Q: What does GGA-PBEsol give for Ba$_4$Zn$_6$TlGaSn$_8$ (space group I-42m)?
A: The enthalpy of formation is -0.4 eV atom⁻¹.

Q: What does r²SCAN give for Sc$_3$Ag$_3$VSe$_8$ (space group R-3m)?
A: The enthalpy of formation is -1.1 eV atom⁻¹.